First-principles data

Calculations on CuNCO in Cmcm, No. 63 with r²SCAN+D3(BJ) yield a hole mass (harmonic mean over directions) of 1.125 m_e. With M11-L, we obtain for ordered Si0.5Ge0.5S2 in I41/a, No. 88 a hole mass (harmonic mean over directions) of 1.021 m_e. With SCAN, we obtain for Li2TlI3 in P-4m2, No. 115 (remark: doubtful) a hole mass (harmonic mean over directions) of 1.152 m_e. With mTASK, we obtain for Ga4SnSb2Se in I-42m a hole mass (harmonic mean over directions) of 0.085 m_e. Calculations on Ga3Al4N7 in R3m, No. 160 with LDA yield a hole mass (harmonic mean over directions) of 0.660 m_e. Calculations on LaAuOSe in P4/nmm, No. 129 with PBEsol yield a hole mass (harmonic mean over directions) of 0.292 m_e. With r²SCAN, we obtain for Rb2CaMgF6 in Fm-3m, No. 225 (remark: doubtful) a hole mass (harmonic mean over directions) of 3.324 m_e. Calculations on BaSrBiI in R3m, No. 160 with LDA yield a hole mass (harmonic mean over directions) of 0.368 m_e.